Computed values

| compound | symmetry | functional | remark | E_f [eV per atom] |
|---|---|---|---|---|
| TlV5 | #65 | PET-MAD-S 1.6 (machine-learned potential) | - | 0.17 |
| Ag6BiSbTe4Se4 | P1 | DFT (LDA) | doubtful: it includes the strain energy of another functional's geometry | 0.12 |
| Cd5SnSe4Te2 | Pmm2 | DFT (LDA) | doubtful: it includes the strain energy of another functional's geometry | -0.18 |
| Ga2Hf4GeC | #164 | DFT (PBEsol) | - | -0.56 |
| InNi2Cr | #221 | MACE-MPA-0 (machine-learned potential) | - | 0.05 |
| CuMn4C2As | #187 | hybrid DFT (HSE06) | doubtful | 0.29 |
| tin tetrahydride | #217 | SCAN+rVV10 | - | 0.28 |
| MgAt2 | #164 | rev-vdW-DF2 | - | -1.05 |